Simulation summary

A neutral P vacancy (next to 1 Al and 3 Ga) in Ga2Al2NP3 (R3m) (32-atom cell) was studied in TPSSh (remark: doubtful), where its total spin moment per cell equals 0.476 μ_B and its maximum local spin moment equals 0.062 μ_B. Within mTASK, the (001) surface of OsAl2 (I4/mmm) (4.1 Å film) is found to have a computed band gap of 0.00 eV.